Within LDA, In substituting for Cd in Rb2CaCdF6 (Fm-3m) (1 in 4) (remark: doubtful: it includes the strain energy of another functional's geometry) is found to have a substitution energy of 0.60 eV.
Within r2SCAN, a neutral P self-interstitial (P_i) in La8AsP3Te4 (No. 166) (supercell size: 32 atoms) is found to have a maximum host-atom displacement of 0.981 Å.
Within r2SCAN, ordered Hf0.5Ti0.5Pd2O6 (No. 12) is found to have a CBM effective mass of 0.71 m0.
Within PET-MAD-S 1.6 (machine-learned potential), Nb4AlGeC2 (No. 187) is found to have a formation energy from the elements of -0.62 eV per atom.